DFT results

| compound | system | method | remark | result |
|---|---|---|---|---|
| SiH₃F* → SiH₂F* + H* on Ir(211) | - | r2SCAN+rVV10//rev-vdW-DF2 | the same calculation in rev-vdW-DF2 missed its lab check; it probably has a faster way to split; no saddle was found on the path; the top lies below the separated reactants or products | barrier along the proposed path, relative to the adsorbed reactant -0.01 eV; highest energy on the proposed pathway, relative to the vapour-phase reactant -0.47 eV |
| the reaction Co(CH3CH(CH2)NC(CH3)NCH(CH3)CH3)(iPr-amd)* → Co(iPr-amd)* + CH3CH(CH2)NC(CH3)NCH(CH3)CH3* on Co(0001) | iPr-amd: N,N'-diisopropylacetamidinate | r2SCAN+rVV10//rev-vdW-DF2 | the same calculation in rev-vdW-DF2 missed its lab check; its magnetic state may differ from rev-vdW-DF2's; the barrier may be far too high, as the path may not begin at the reactant's lowest pose; no saddle was found on the path | barrier along the proposed path, relative to the adsorbed reactant 1.25 eV |
| elementary step Rh(CH₃C(CH₂)CH₃)Cl₂* → RhCl₂* + CH₃C(CH₂)CH₃* over Al–Rh-terminated RhAl(110) | - | r2SCAN+rVV10//rev-vdW-DF2 | the same calculation in rev-vdW-DF2 missed its lab check; no saddle, as the path falls straight to the products | barrier along the proposed path, relative to the adsorbed reactant 0.49 eV |
| *Si₃H₈ → *SiH₃SiHSiH₃ + *H on the Co/Si-terminated CoSi(100) facet | - | RPBE//rev-vdW-DF2 | an adsorbate has partly split; it probably has a faster way to split; no saddle was found on the path | barrier along the proposed path, relative to the adsorbed reactant 0.31 eV |